Calculated properties

compound; symmetry; system; method; remark; result
Sr6AsP2At3; #12; +2% [100] uniaxial strain; DFT-PBEsol; doubtful; harmonic average of the effective mass of holes over crystal directions 0.583 m_0
ordered ZnTe0.5Se0.5; #115; -; MACE-MPA-0 (machine-learned potential); -; E_form -0.59 eV atom⁻¹
MnPt3Ni4; P4/mmm; -0.5% biaxial strain in the (001) plane; DFT-PBEsol; not the ground state; "elastic strain energy 0.451 meV atom⁻¹; average in-plane stress (tensile positive) -1.149 GPa"
Ti3Si3CN5; #156; -; MACE-MPA-0 (machine-learned potential); -; mean atomic volume 10.4 Å³/atom